Computed values

[DFT (r2SCAN)] Co3Ni [Pm-3m]: total magnetic moment per atom = 1.57 Bohr magnetons per atom
[hybrid DFT (HSE06)] Cs4Ag2TiWS8 [C2]: total magnetic moment per atom = 0.00 Bohr magnetons per atom
[DFT (r2SCAN)] Mn5AgGe4 [R-3] (remark: the magnetic order is undecided): total magnetic moment per atom = 1.55 Bohr magnetons per atom
[DFT (r2SCAN)] Hf3N4 [C2/m]: total magnetic moment per atom = 0.00 Bohr magnetons per atom
[HSEsol] RbLi3TiS4 [P21/m]: total magnetic moment per atom = 0.00 Bohr magnetons per atom
[r2SCAN+rVV10] LuY3Cu4Ge4 [P63mc]: total magnetic moment per atom = 0.00 Bohr magnetons per atom
[r2SCAN+rVV10] VSbP [C2/m]: total magnetic moment per atom = 0.00 Bohr magnetons per atom
[DFT (r2SCAN)] YHf3N3 [P2/m]: total magnetic moment per atom = 0.00 Bohr magnetons per atom
[DFT (r2SCAN)] FeNi3Ge4 [R3]: total magnetic moment per atom = 0.00 Bohr magnetons per atom
[HSEsol] Ba3GaAs3 [Pnma]: total magnetic moment per atom = 0.00 Bohr magnetons per atom
[DFT (r2SCAN)] Ba3SrO3 [R3m]: total magnetic moment per atom = 0.00 Bohr magnetons per atom
[DFT (r2SCAN)] CaBi2ZrS6 [P21/c]: total magnetic moment per atom = 0.00 Bohr magnetons per atom
[DFT (r2SCAN)] AuIn3As2Te2 [P-42m]: total magnetic moment per atom = 0.00 Bohr magnetons per atom
[DFT (r2SCAN)] Ca2La6YNi3N9 [C2/m] (remark: the magnetic order is undecided): total magnetic moment per atom = 0.10 Bohr magnetons per atom
[DFT (r2SCAN)] La3InO6 [Cmc21]: total magnetic moment per atom = 0.00 Bohr magnetons per atom
[r2SCAN+rVV10] RuWO5 [C2]: total magnetic moment per atom = 0.00 Bohr magnetons per atom